Calculated properties

r²SCAN predicts that SrNi2Zn2 (I4/mmm) has an optical reflectivity R at 450 nm of 60 %, an optical reflectivity R at 550 nm of 58 %, an optical reflectivity R at 633 nm of 62 % and an optical reflectivity R at 650 nm of 62 %.
r2SCAN+rVV10 predicts that Sr2GaBi4 (I4/mmm) has an optical reflectivity R at 450 nm of 70 %, an optical reflectivity R at 550 nm of 72 %, an optical reflectivity R at 633 nm of 73 % and an optical reflectivity R at 650 nm of 73 %.
r²SCAN gives HfNiCuAl (P-6m2) an optical reflectivity R at 450 nm of 47 %, an optical reflectivity R at 550 nm of 46 %, an optical reflectivity R at 633 nm of 44 % and an optical reflectivity R at 650 nm of 44 %.
r²SCAN gives OSnTi3 (Cmcm, No. 63) an optical reflectivity R at 450 nm of 50 %, an optical reflectivity R at 550 nm of 51 %, an optical reflectivity R at 633 nm of 54 % and an optical reflectivity R at 650 nm of 54 %.
r²SCAN gives AuHf2Pd6 (C2/m, No. 12) an optical reflectivity R at 450 nm of 51 %, an optical reflectivity R at 550 nm of 50 %, an optical reflectivity R at 633 nm of 49 % and an optical reflectivity R at 650 nm of 50 %.
r²SCAN predicts that NiSiZr4 (I422, No. 97) has an optical reflectivity R at 450 nm of 54 %, an optical reflectivity R at 550 nm of 51 %, an optical reflectivity R at 633 nm of 58 % and an optical reflectivity R at 650 nm of 60 %.
r²SCAN predicts that Ir12Sc2Si7 (P-6, No. 174) has an optical reflectivity R at 450 nm of 50 %, an optical reflectivity R at 550 nm of 53 %, an optical reflectivity R at 633 nm of 53 % and an optical reflectivity R at 650 nm of 54 %.
r²SCAN predicts that Al3Hf3PtSi2 (P-62m, No. 189) has an optical reflectivity R at 450 nm of 46 %, an optical reflectivity R at 550 nm of 56 %, an optical reflectivity R at 633 nm of 54 % and an optical reflectivity R at 650 nm of 53 %.
r²SCAN predicts that SrCu2Zn2 (C2/c) has an optical reflectivity R at 450 nm of 63 %, an optical reflectivity R at 550 nm of 71 %, an optical reflectivity R at 633 nm of 74 % and an optical reflectivity R at 650 nm of 75 %.
r²SCAN predicts that Cu10ScZr (Pmmm, No. 47) has an optical reflectivity R at 450 nm of 52 %, an optical reflectivity R at 550 nm of 58 %, an optical reflectivity R at 633 nm of 61 % and an optical reflectivity R at 650 nm of 62 %.
r²SCAN gives CaIn2Ni (Cmcm, No. 63) an optical reflectivity R at 450 nm of 54 %, an optical reflectivity R at 550 nm of 51 %, an optical reflectivity R at 633 nm of 48 % and an optical reflectivity R at 650 nm of 48 %.
r2SCAN+rVV10 gives HgGeSe (P21/m) an optical reflectivity R at 450 nm of 53 %, an optical reflectivity R at 550 nm of 52 %, an optical reflectivity R at 633 nm of 50 % and an optical reflectivity R at 650 nm of 50 %.
r²SCAN gives Ir2LaZn9 (I41/amd, No. 141) an optical reflectivity R at 450 nm of 57 %, an optical reflectivity R at 550 nm of 57 %, an optical reflectivity R at 633 nm of 61 % and an optical reflectivity R at 650 nm of 62 %.
r²SCAN predicts that Mg12Nd (I4/mmm, No. 139) has an optical reflectivity R at 450 nm of 81 %, an optical reflectivity R at 550 nm of 78 %, an optical reflectivity R at 633 nm of 79 % and an optical reflectivity R at 650 nm of 78 %.
r²SCAN predicts that Al4Mo2Y (I4/mmm, No. 139) has an optical reflectivity R at 450 nm of 46 %, an optical reflectivity R at 550 nm of 46 %, an optical reflectivity R at 633 nm of 53 % and an optical reflectivity R at 650 nm of 54 %.
r²SCAN gives AgBa2Ga4Ge3 (P-4m2, No. 115) an optical reflectivity R at 450 nm of 57 %, an optical reflectivity R at 550 nm of 53 %, an optical reflectivity R at 633 nm of 56 % and an optical reflectivity R at 650 nm of 58 %.
r2SCAN+rVV10 predicts that NiPtBi (P-3m1) has an optical reflectivity R at 450 nm of 59 %, an optical reflectivity R at 550 nm of 60 %, an optical reflectivity R at 633 nm of 60 % and an optical reflectivity R at 650 nm of 60 %.
r²SCAN predicts that BiCa4In (P4/mmm, No. 123) has an optical reflectivity R at 450 nm of 35 %, an optical reflectivity R at 550 nm of 39 %, an optical reflectivity R at 633 nm of 36 % and an optical reflectivity R at 650 nm of 36 %.
r2SCAN+rVV10 gives Ca3Pt (Cmcm, No. 63) an optical reflectivity R at 450 nm of 49 %, an optical reflectivity R at 550 nm of 62 %, an optical reflectivity R at 633 nm of 65 % and an optical reflectivity R at 650 nm of 66 %.
r²SCAN gives Y4Mg (I4/mmm) an optical reflectivity R at 450 nm of 54 %, an optical reflectivity R at 550 nm of 51 %, an optical reflectivity R at 633 nm of 47 % and an optical reflectivity R at 650 nm of 46 %.
r²SCAN gives Cu3Ni (P63/mmc, No. 194) an optical reflectivity R at 450 nm of 60 %, an optical reflectivity R at 550 nm of 62 %, an optical reflectivity R at 633 nm of 64 % and an optical reflectivity R at 650 nm of 65 %.
r²SCAN gives AlFe3Nb2 (P63/mmc, No. 194) an optical reflectivity R at 450 nm of 56 %, an optical reflectivity R at 550 nm of 56 %, an optical reflectivity R at 633 nm of 59 % and an optical reflectivity R at 650 nm of 59 %.
r²SCAN predicts that PtS2V (P63/mmc, No. 194) has an optical reflectivity R at 450 nm of 47 %, an optical reflectivity R at 550 nm of 44 %, an optical reflectivity R at 633 nm of 46 % and an optical reflectivity R at 650 nm of 46 %.
r²SCAN predicts that AsTi (P63/mmc, No. 194) has an optical reflectivity R at 450 nm of 44 %, an optical reflectivity R at 550 nm of 45 %, an optical reflectivity R at 633 nm of 48 % and an optical reflectivity R at 650 nm of 48 %.
r²SCAN predicts that Ag8Mg2Zn (Imm2, No. 44) has an optical reflectivity R at 450 nm of 79 %, an optical reflectivity R at 550 nm of 88 %, an optical reflectivity R at 633 nm of 89 % and an optical reflectivity R at 650 nm of 89 %.
r²SCAN predicts that hexagonal Laves phase Fe2Ta has an optical reflectivity R at 450 nm of 58 %, an optical reflectivity R at 550 nm of 62 %, an optical reflectivity R at 633 nm of 59 % and an optical reflectivity R at 650 nm of 59 %.
r²SCAN gives InIrO4 (I41md, No. 109) an optical reflectivity R at 450 nm of 22 %, an optical reflectivity R at 550 nm of 28 %, an optical reflectivity R at 633 nm of 20 % and an optical reflectivity R at 650 nm of 18 %.
r²SCAN predicts that Al4ScY3 (P4/mmm, No. 123) has an optical reflectivity R at 450 nm of 59 %, an optical reflectivity R at 550 nm of 61 %, an optical reflectivity R at 633 nm of 62 % and an optical reflectivity R at 650 nm of 61 %.
r²SCAN gives Ag2InGa2 (P63/mmc) an optical reflectivity R at 450 nm of 83 %, an optical reflectivity R at 550 nm of 82 %, an optical reflectivity R at 633 nm of 78 % and an optical reflectivity R at 650 nm of 78 %.
r²SCAN predicts that Ag7Al3Y2 (P2/m, No. 10) has an optical reflectivity R at 450 nm of 42 %, an optical reflectivity R at 550 nm of 48 %, an optical reflectivity R at 633 nm of 61 % and an optical reflectivity R at 650 nm of 62 %.
r²SCAN predicts that Pd6PtZr (P4/mmm, No. 123) has an optical reflectivity R at 450 nm of 60 %, an optical reflectivity R at 550 nm of 63 %, an optical reflectivity R at 633 nm of 58 % and an optical reflectivity R at 650 nm of 57 %.
r²SCAN gives BHoNi4 (P6/mmm, No. 191) an optical reflectivity R at 450 nm of 58 %, an optical reflectivity R at 550 nm of 62 %, an optical reflectivity R at 633 nm of 63 % and an optical reflectivity R at 650 nm of 62 %.